First-principles data

the aqueous cleavage of the Si-C bond of SiF3-CH2CH2SiH3 (a cluster model of SiC or SiCO) by acid hydrolysis with H3O⁺, 3 further explicit waters, etchant at 1 mol/L, associative path; ωB97M-V/SMD//B3LYP-D4 (remark: this method missed its lab check; in ωB97M-V/SMD it lies below a neighboring minimum, so is no barrier from that side; probably too high, as the hydronium must stay beside the bond); G(TS1) − G(separated reactants) for Si–O formation at 25 °C: 61.9 kJ mol⁻¹
ZnSe, Sc on the Zn site, charge +1, atom: Zn with 4 Se at 2.43 to 2.50 Å, 4.1 Å from the defect; HSE06 ΔSCF on r²SCAN geometries (remark: such values missed their lab check, which had only other elements); Zn 2p core-level shift relative to the perfect crystal: 0.40 eV
BN in F-43m, complex formed by an interstitial H atom and the B vacancy, charge 0, spin 1, about C3v symmetry, nucleus: N with 1 H at 1.02 Å and 3 B at 1.55 Å, 2.76 Å from the atom with the most spin; hybrid DFT (HSE06); ¹⁴N A-tensor eigenvalue of smallest magnitude: -3.03 MHz; intermediate-magnitude principal value of the ¹⁴N hyperfine tensor: -3.03 MHz; ¹⁴N HFC tensor principal value of greatest magnitude: -3.87 MHz; core-polarization correction to the ¹⁴N Fermi-contact hyperfine coupling: -0.06 MHz
the second transition state in the aqueous cleavage of the W-O bond of WO2(OH)-OWO2OH (a cluster model of WO3) by acetic acid, 3 further explicit waters, etchant at 1 mol/L, a path on which the metal first binds the new group; at this point: H transfer; B3LYP-D4/C-PCM; modulus of the imaginary frequency ωi: 306 cm^-1
gas-phase dissociation Y(OH)(OEt)2 → Y(OEt)2 + OH; ωB97M-V//ωB97X-D3(BJ) (remark: not checked against measurements); 0 K bond dissociation energy: 5.32 eV
Ta in Im-3m, randomly placed Ar atoms on Ta sites, 6.0 per 100 lattice sites; LDA on PBEsol geometries (remark: many defects may have changed form on relaxing); electronic density of states at the Fermi energy, N(EF): 1.1 states/(eV atom)
a-GaZnO (Ga:Zn = 1:5), O atom (bonded to 4 Zn; 2.49 Å from the defect) at an O vacancy holding one H (charge -1; as H on metal; the missing O was bonded to 1 Ga and 2 Zn; nearest metals Ga at 1.5 Å, Zn at 1.5 Å, Zn at 1.9 Å, Zn at 3.1 Å and Zn at 3.2 Å); DFT (r2SCAN) (remark: such values missed their lab check; a learned potential made the glass; it may ionize in a larger cell; metals trap two of the electrons, and in HSE06 such forms are almost never as stable as charge +1); ¹⁷O NMR quadrupolar coupling parameter C_Q: 2.21 MHz; quadrupolar asymmetry: 0.13
a-InGaZnO (In:Ga:Zn = 5:1:6), O atom (bonded to 1 In and 3 Zn; 3.08 Å from the defect) at interstitial H (charge -1; as H on metal; nearest metals Zn at 1.6 Å, In at 2.0 Å, In at 3.3 Å, In at 3.3 Å and Zn at 3.4 Å); DFT (r2SCAN) (remark: not checked against measurements; a learned potential made the glass; usually not the lowest form at this charge; without the cell's charged background, about 0.2 eV higher per unit of positive charge; with the core hole its sign may differ); O 1s XPS binding energy shift (initial-state approximation) referenced to the mean of all O sites in the defect-free film: -0.30 eV; O 1s BE shift (initial state only, same atom, defective minus pristine): -0.03 eV
Ge(100)-2×1 saturated with one SH and one H per dimer (SH groups aligned on one side of the row), band of the Ge-S stretch of SH bonded to Ge (2 modes per cell) at the reacting site before the step S-H* + MoO2Cl2 → S-MoO2Cl* + HCl, 1.3 nm² cell; DFT (PBEsol); mean bond distance of the stretching bonds: 2.243 angstrom
V in Im-3m, B bound to a monovacancy, B next to 14 V, including the vacancy's formation, B taken from α-rhombohedral B; RPBE on rescaled r²SCAN geometries (remark: not checked against measurements; run without spin, though r2SCAN would give the crystal moments); solution energy without ZPE correction: 0.46 eV
m-HfO2, complex formed by the O vacancy and Ba on the Hf site, charge -1, spin 1/2, on the O site with 3 Hf at a mean 2.08 Å, about C1 symmetry, nucleus: O with 4 Hf at 2.14 to 2.29 Å, 2.14 Å from the atom with the most spin; hybrid DFT (HSE06); atomic p spin population ρp (PAW sphere): 0.010 electrons
In on Ta's site in amorphous Ta39Al14N47, mean over sites; RPBE on r²SCAN geometries (remark: not checked against measurements; a learned potential made the glass; some hops don't start from their lowest state; sites were chosen for an easy hop of the host's atom); binding energy of the solute–V_Ta pair at neighbouring sites (positive = bound): -0.07 eV; Em into a neighbouring V_Ta: 0.21 eV; ΔEa vs Ta self-diffusion, vacancy hop (barrier difference − binding): -1.41 eV